DFT results

Compound	Theory	Rh–S internuclear separation for the new bond in the first-listed product [Å]	Rh–S Mayer bond order in the first product (new bond)	Charge on Rh in the first product from Hirshfeld population analysis [e]	Interatomic distance R(H-Cl) of the newly created bond in the second product [Å]	Mayer bond order of the new H-Cl bond in the second product
protonolysis reaction RhCl3(g) + CH3SH(g) → Rh(CH3S)Cl2(g) + HCl(g)	ωB97X-D3(BJ)	2.12	1.41	0.38	1.28	0.99